{"compound": "Ti12In2GaSn", "space_group": "P-6m2", "method": "r2SCAN", "remark": "doubtful: it includes the strain energy of another functional's geometry", "formation energy [eV atom⁻¹]": -0.25}
{"compound": "K4BrCl3", "space_group": "Pm-3m", "method": "revPBE+D3(BJ)", "remark": "doubtful: it includes the strain energy of another functional's geometry", "mixing enthalpy with respect to Fm-3m KCl and Fm-3m KBr [meV atom⁻¹]": 8.066}
{"compound": "B3N2P", "space_group": "P3m1, no. 156", "system": "S-for-P substitution, 1 in every 4 substituted", "method": "PBEsol", "density of states within about 0.4 eV of the Fermi energy [states/eV per atom]": 0.088}
{"compound": "MoSeTe", "space_group": "R3m, no. 160", "method": "PBE+D3(BJ)", "calculated bandgap energy [eV]": 0.57}
{"compound": "WMoSe2Te2", "space_group": "P-6m2", "system": "Ta substituting for W, 1 in 4", "method": "PBE", "remark": "doubtful: it includes the strain energy of another functional's geometry", "substitution energy E_sub [eV]": -1.08}
{"compound": "cubic calcium fluoride", "system": "S-for-F substitution, 1 in every 16 substituted", "method": "PBEsol", "cell spin magnetic moment [μ_B]": 1, "maximum spin magnetic moment on a single atom [μ_B]": 0.559}
{"compound": "Y2ScAlN4", "space_group": "R3m", "system": "(11-20) surface, 4.9 Å film", "method": "LDA", "remark": "doubtful: it includes the strain energy of another functional's geometry", "γ_surf [J/m^2]": 2.82}
{"compound": "SnSiO4", "space_group": "I41md", "method": "PBE", "harmonic mean of the directional hole effective masses [m0]": 1.449}
{"compound": "PtIrSi2", "space_group": "P2_1/m, no. 11", "system": "Ga-for-Si substitution (6-fold site), dopant: Ga, 6.25%", "method": "PBE", "lattice constant a [Å]": 5.493, "length of lattice vector b [Å]": 3.557, "length of lattice vector c [Å]": 6.141, "average distance from the impurity site to the 6 nearest atoms [Å]": 2.577, "change in cell volume per atom [%]": 0.492}
{"compound": "Ge3N4", "space_group": "I-43d", "method": "PBEsol", "lattice constant a [Å]": 6.808}
{"compound": "(100)-oriented IrSbTe surface", "space_group": "Pca2_1, no. 29", "system": "film thickness 16.0 Å", "method": "PBEsol", "electron affinity [eV]": 4.62}
{"compound": "BiF3", "space_group": "Pnma", "system": "(001) surface, 7.6 Å film", "method": "PBEsol", "IP [eV]": 7.73}
{"compound": "WMo3S8", "space_group": "P-6m2", "system": "O substituting for S (site 1 of 4), 1 in 24", "method": "PBE", "remark": "doubtful: it includes the strain energy of another functional's geometry", "substitution energy E_sub [eV]": -1.33}
{"compound": "Cd3S2Se", "space_group": "P-3m1, no. 164", "system": "N-for-S substitution, 1 in every 8 substituted", "method": "PBEsol", "density of states within about 0.4 eV of the Fermi energy [states/eV per atom]": 0.342}
{"compound": "(11-20)-oriented Ga2InAs3 surface", "space_group": "P3m1, no. 156", "system": "film thickness 6.2 Å", "method": "PBEsol", "average nearest-neighbour interatomic distance [Å]": 2.485, "geometric slab thickness excluding atomic radii [Å]": 4.853, "shortest interatomic distance [Å]": 2.440}
{"compound": "(110)-oriented LiSi2N3 surface", "space_group": "Cmc2_1, no. 36", "system": "film thickness 13.7 Å", "method": "PBE+D3(BJ)", "remark": "doubtful: it includes the strain energy of another functional's geometry", "γ_surf [J/m^2]": 2.17}